La3ThN4 in Pm-3m was studied in r2SCAN meta-GGA, where its ρ_calc equals 8.05 g/cm^3, its formation energy with respect to competing phases equals 42 meV per atom, its cohesion energy equals 6.20 eV per atom and its N(EF) equals 0.19 per eV per atom.
Ag16Al7SiB8NS31 in P1 (ISPIN = 1) was studied in B3LYP, where its ρ_calc equals 4.11 g/cm^3.
Hf3Sb in I-4 was studied in DFT (PBEsol), where its ρ_calc equals 12.60 g/cm^3, its formation energy with respect to competing phases equals -40 meV per atom and its N(EF) equals 0.63 per eV per atom. Experimentally, it has a density of 12.37 g/cm³ (Fe3P type, X-ray density, X-ray powder diffraction).
ThCo3Si2 in P6/mmm was studied in r2SCAN meta-GGA, where its ρ_calc equals 9.12 g/cm^3, its formation energy with respect to competing phases equals 78 meV per atom, its cohesion energy equals 5.45 eV per atom and its N(EF) equals 0.44 per eV per atom.
Hf3C2N in P-3m1 was studied in r2SCAN meta-GGA, where its ρ_calc equals 13.00 g/cm^3, its formation energy with respect to competing phases equals 7 meV per atom, its cohesion energy equals 7.99 eV per atom and its N(EF) equals 0.15 per eV per atom.
Cu2CdGeTeSe3 in Cm was studied in r2SCAN meta-GGA, where its ρ_calc equals 5.75 g/cm^3, its formation energy with respect to competing phases equals 17 meV per atom and its cohesion energy equals 3.18 eV per atom.
rock-salt CsF in Fm-3m was studied in r2SCAN meta-GGA, where its ρ_calc equals 4.64 g/cm^3 and its cohesion energy equals 3.64 eV per atom. Experiment gives it a density of 4.64 g/cm³ (single crystal) and a cohesive energy of 711 kJ/mol (heats of formation).
Mn2VAl in Fm-3m was studied in r2SCAN meta-GGA, where its ρ_calc equals 5.61 g/cm^3, its formation energy with respect to competing phases equals -32 meV per atom, its cohesion energy equals 4.03 eV per atom and its N(EF) equals 0.42 per eV per atom.
Mg7PdMo16O32 in I-42m was studied in r²SCAN+U, where its ρ_calc equals 5.65 g/cm^3 and its formation energy with respect to competing phases equals 45 meV per atom.
beta-FeMoO4 was studied in r²SCAN+U, where its ρ_calc equals 4.33 g/cm^3 and its formation energy with respect to competing phases equals 19 meV per atom. Measurements on it find a density of 4.368 g/cm³ (β (MnMoO4 type, monoclinic), X-ray density).
Fe5Si2B in I4/mcm was studied in r2SCAN meta-GGA, where its ρ_calc equals 6.87 g/cm^3, its formation energy with respect to competing phases equals 45 meV per atom, its cohesion energy equals 5.08 eV per atom and its N(EF) equals 0.69 per eV per atom.
Sr2CuFeO6 in P4/mmm was studied in r2SCAN meta-GGA, where its ρ_calc equals 5.82 g/cm^3, its formation energy with respect to competing phases equals 50 meV per atom and its N(EF) equals 0.29 per eV per atom.
G-phase Ti6Ni7Al16 was studied in r2SCAN meta-GGA, where its ρ_calc equals 4.65 g/cm^3, its formation energy with respect to competing phases equals -29 meV per atom, its cohesion energy equals 4.68 eV per atom and its N(EF) equals 0.35 per eV per atom.
Within r2SCAN meta-GGA, ScAl2 in Cmmm is found to have a ρ_calc of 3.04 g/cm^3, a formation energy with respect to competing phases of 69 meV per atom, a cohesion energy of 4.20 eV per atom and a N(EF) of 0.46 per eV per atom. In experiments on ScAl2 (Fd-3m), the density is 3.017 g/cm³ (X-ray density).
Ca7CrZr4O16 in Cm was studied in r2SCAN meta-GGA, where its ρ_calc equals 4.31 g/cm^3, its formation energy with respect to competing phases equals 49 meV per atom and its cohesion energy equals 6.44 eV per atom.
Rb2Zn3S4 in Ibam was studied in r2SCAN meta-GGA, where its ρ_calc equals 3.81 g/cm^3, its formation energy with respect to competing phases equals -25 meV per atom and its cohesion energy equals 3.13 eV per atom.